DFT results

When GaInSrO4 in Imma is calculated with LDA (remark: doubtful: it includes the strain energy of another functional's geometry), the formation energy referenced to the Fd-3m phases of SrIn2O4 and SrGa2O4 is 4.410 meV/atom.